Calculated properties

crystal	symmetry	case	method	remark	result
Te2P2S	R-3m	-	PET-OMat-S+D3(BJ) (machine-learned potential)	-	lowest optical phonon at the zone centre (negative if imaginary) 61.82 cm⁻¹
Al<sub>2</sub>RhTi	#187	fixed TiAgAl<sub>2</sub> cell	r²SCAN	-	mean distance to the nearest neighbour 2.679 Å; mean distance from the Rh site to its 12 nearest neighbours 2.752 Å
Mn<sub>3</sub>N	#182	-	PBEsol	not the ground state	density 7.913 g/cm³; mean distance to the nearest neighbour 1.868 Å; lattice constant a 4.511 Å; lattice constant c 4.259 Å; mean distance from the Mn site to its 2 nearest neighbours 1.868 Å
PdAg<sub>2</sub>Cu	#139	-	PET-MAD-S 1.6 (machine-learned potential)	-	bulk modulus 117 GPa
SnCdNaK	#216	-	r²SCAN	-	volume 27.0 Å³/atom
LaBr<sub>2</sub>I	#63	-	r²SCAN	-	formation energy -2.27 eV/atom
D019 WCo3	P63/mmc	-2% biaxial strain in the (0001) plane	r²SCAN	-	magnetic moment 0.44 μB/atom
AgAuSc	#107	ε_[110] = +2%, uniaxial	PET-MAD-S 1.6 (machine-learned potential)	-	volume 18.7 Å³/atom
Ag3O	P-31m	-	r2SCAN-L	-	density of states within about 0.2 eV of the Fermi level 0.158 states/eV per atom
AlCsSeS	#40	ε_[001] = +1%, uniaxial	r²SCAN	without LO-TO splitting	highest zone-center phonon 501 cm-1
BiY<sub>2</sub>La<sub>2</sub>Sb	#74	-	LDA	doubtful: it includes the strain energy of another functional's geometry	energy of mixing from LaYBi and LaYSb in the P4/nmm structure 2.197 meV/atom
Al<sub>3</sub>GaGd	#107	-	r²SCAN	-	lowest optical phonon at the zone centre (negative if imaginary) 96.67 cm⁻¹